- Ca4SiGe (space group P4/mmm), (101) surface plane, 8.2 Å thick film: DFT (PBEsol) nearest-neighbor distance averaged over all atoms 3.070 Å, geometric slab thickness excluding atomic radii 6.133 Å, min. internuclear distance 3.057 Å
- Ga2AlP2Sb (space group P3m1), neutral Sb vacancy, 24-atom cell: HSE06 hybrid DFT (remark: doubtful: the moment doesn't fit the electron count, so bands are partly filled on this k-mesh) calculated electronic gap between occupied and empty levels 0.000 eV, total magnetic moment per cell 0.500 Bohr magnetons, maximum local spin moment 0.079 Bohr magnetons
- TiTaCN (space group R3m), S replacing C (SC), on 1 of 7 sublattice sites: DFT (PBE) (remark: doubtful: it includes the strain energy of another functional's geometry) energy of substitution 1.57 eV
- SnGe3 (space group Fmm2), neutral vacant Ge site (VGe) (next to 3 Ge and 1 Sn), 32 atoms/cell: r2SCAN meta-GGA (remark: doubtful: a label or description may not fit the structure that was computed) near-Fermi-level density of states (DOS, window half-width ≈ 0.4 eV) 0.177 states/eV per atom
- Ag3Au5 (space group I4/mmm), neutral vacant Au site (VAu) (next to 6 Ag and 6 Au), 32 atoms/cell: optB88-vdW near-Fermi-level density of states (DOS, window half-width ≈ 0.4 eV) 0.259 states/eV per atom
- MoS2, Re substituting for Mo in a sheet, 1 in 12: RPBE (remark: doubtful: it includes the strain energy of another functional's geometry) energy of substitution 1.80 eV
- PdAuSn2 (space group P-3m1), (11-20) surface plane, 4.2 Å thick film: DFT (PBE) surface energy per unit area 0.60 J/m2
- GeSi7 (space group Pm): r2SCAN meta-GGA unit cell dimension a 6.363 Å, length of lattice vector b 3.849 Å, c lattice constant 6.661 Å
- HfZrTi2O8 (space group Imm2): SCAN (remark: doubtful: it includes the strain energy of another functional's geometry) formation energy per atom -3.59 eV/atom
- HfZrTi2S8 (space group P3m1): HSE06 hybrid DFT calculated largest E_g near the Fermi energy 0.723 eV, calculated electronic gap between occupied and empty levels 0.723 eV
- Ge18SnSi (space group Cm): PW91 (remark: doubtful: it includes the strain energy of another functional's geometry) mixing energy relative to Ge9Si and Ge9Sn in the R3m structure 0.655 meV/atom
- indium bismuthide (space group P4/nmm), Sn replacing Bi (SnBi), 25% Sn doping, +0.5% biaxial strain in the (001) plane: AM05 near-Fermi-level density of states (DOS, window half-width ≈ 0.4 eV) 0.485 states/eV per atom
- K2TlBi3S6 (space group C2/m): r2SCAN meta-GGA volumetric mass density 5.587 g/cm^3, nearest-neighbor distance averaged over all atoms 2.929 Å, unit cell dimension a 7.143 Å, length of lattice vector b 12.37 Å, c lattice constant 7.784 Å, angle between the a and c axes of the conventional cell 107.8 °
- diniobium carbide, thin film exposing the (10-10) face, thickness of about 11 Å, with substitution of the outermost Nb by Ti: DFT-LDA net spin moment 0.10 μB per atom
- CuInPI (space group R3m), (11-20) surface plane, 10.3 Å thick film: DFT-LDA nearest-neighbor distance averaged over all atoms 2.350 Å, geometric slab thickness excluding atomic radii 8.910 Å, min. internuclear distance 2.167 Å
- Ca2CuAl7 (space group P4mm), neutral vacant Ca site (VCa) (next to 12 Al and 4 Cu), vs. pure elements, 40 atoms/cell: r2SCAN meta-GGA formation enthalpy 3.14 eV